Calculations on P2TeO7 (Cc) (gap: HSE06) with the Bethe-Salpeter equation (on r2SCAN's bands, from HSE06's gap) yield a first optically allowed excitonic transition energy (using the HSE06 bandgap) of 4.35 eV.
With the Bethe-Salpeter equation (on r2SCAN's bands, from HSE06's gap), we obtain for Be(BF4)2 (beryllium tetrafluoroborate) (C2) (gap: HSE06) a first optically allowed excitonic transition energy (using the HSE06 bandgap) of 8.98 eV.
Calculations on K3BP2 (Immm) (gap: HSE06) with the Bethe-Salpeter equation (on r2SCAN's bands, from HSE06's gap) yield a first optically allowed excitonic transition energy (using the HSE06 bandgap) of 2.26 eV.
With the Bethe-Salpeter equation (on r2SCAN's bands, from HSE06's gap), we obtain for WOBr4 (I4) (gap: HSE06) a first optically allowed excitonic transition energy (using the HSE06 bandgap) of 1.48 eV.
Calculations on Cs3SbS4 (cesium tetrathioantimonate) (Cmc21) (gap: HSE06) with the Bethe-Salpeter equation (on r2SCAN's bands, from HSE06's gap) yield a first optically allowed excitonic transition energy (using the HSE06 bandgap) of 2.53 eV.
Calculations on Cs2PdI4 (P4/mmm) (gap: HSE06) with the Bethe-Salpeter equation (on r2SCAN's bands, from HSE06's gap) yield a first optically allowed excitonic transition energy (using the HSE06 bandgap) of 1.73 eV.
Calculations on RbF (rubidium fluoride) (R3m) (gap: HSE06) with the Bethe-Salpeter equation (on r2SCAN's bands, from HSE06's gap) yield a first optically allowed excitonic transition energy (using the HSE06 bandgap) of 6.26 eV.
With the Bethe-Salpeter equation (on r2SCAN's bands, from HSE06's gap), we obtain for Be3HCl5 (Cc) (gap: HSE06) a first optically allowed excitonic transition energy (using the HSE06 bandgap) of 6.47 eV.